Q: What does HISS give for AsIn4NP2 [P-4m2] (ordering with Pmm2 symmetry, 57% of pairs unlike) (remark: doubtful: it includes the strain energy of another functional's geometry)?
A: The E − E(Pmm2 order, 29% unlike pairs) is -4.717 meV/atom.